Computed values

According to MS-B86bl, ordered Ti2Mg0.5Cd0.5 [Cmmm] has an energy of mixing ΔE_mix (reference states: Ti2Mg and Ti2Cd, both in space group I4/mmm) of -36.62 meV atom⁻¹.